PBEsol run on trigonal FeCo2 (0001) surface in P-3m1, 12.1 Å slab finished: surface formation energy = 2.6 J/m²
PBE run on alpha-germanium monotelluride (11-20) surface in R3m, 16.9 Å slab finished: surface formation energy = 0.3 J/m²
PBEsol run on tetragonal lithium indium oxide (100) surface, 10.8 Å slab finished: surface formation energy = 0.8 J/m²
rev-vdW-DF2 run on trigonal In2AlP2As (11-20) surface in P3m1, 8.3 Å slab (remark: doubtful: it includes the strain energy of another functional's geometry) finished: surface formation energy = 0.8 J/m²
SevenNet-0 (machine-learned potential) run on tetragonal zirconium trialuminide (100) surface, 8.0 Å slab finished: surface formation energy = 1.5 J/m²
PBE run on orthorhombic AuInAsCl (100) surface in Pmn21, 4.1 Å slab finished: surface formation energy = 0.0 J/m²
CHGNet 0.3.0 (machine-learned potential) run on Co in Fm-3m, (110) surface, 5.0 Å film finished: surface formation energy = 1.7 J/m²; vs lab value: Co (Fm-3m): mean surface energy = 1.95 J/m² (solid-vapour, near melting point)
MACE-MPA-0 (machine-learned potential) run on tetragonal RuCuAl4 (100) surface in I422, 8.9 Å slab finished: surface formation energy = 1.6 J/m²
LAK run on monoclinic ScLuO3 (001) surface in C2/m, 5.9 Å slab (remark: doubtful: it includes the strain energy of another functional's geometry) finished: surface formation energy = 1.1 J/m²
PBEsol run on FeB-type TiSi in Pnma, (100) surface, 9.7 Å film finished: surface formation energy = 2.6 J/m²
optB88-vdW run on HfZr2Ti3N6 in C2/m, (100) surface, 4.7 Å film (remark: doubtful: it includes the strain energy of another functional's geometry) finished: surface formation energy = 3.0 J/m²
PBE run on Pd in Fm-3m, (111) surface, 13.7 Å film finished: surface formation energy = 1.3 J/m²; vs lab value: Pd (fcc, Fm-3m): mean surface energy = 2.1 J/m²
SevenNet-l3i5 (machine-learned potential) run on tetragonal GdCuAl3 (100) surface in I4mm, 4.1 Å slab finished: surface formation energy = 1.2 J/m²
PBEsol run on AuCuAl4 in Cmme, (110) surface, 6.6 Å film finished: surface formation energy = 1.1 J/m²
SevenNet-0+D3(BJ) (machine-learned potential) run on tetragonal Ca3BN3 (110) surface in P4/mmm, 12.5 Å slab finished: surface formation energy = 0.8 J/m²
PBEsol run on tetragonal Cu2Zn (100) surface in I4/mmm, 5.3 Å slab finished: surface formation energy = 1.6 J/m²